First-principles data

Within rev-vdW-DF2, the Ru(CH2C(CH)CH2)(CO)3 adsorbate on the (Al,Ru)-terminated RuAl(110) slab (remark: a ligand is bound by another atom than usual) is found to have a longest intra-adsorbate C-C bond length of 1.47 Å, a maximum Ru-O bond length within the adsorbate of 2.28 Å and a maximum C-O bond length within the adsorbate of 1.24 Å.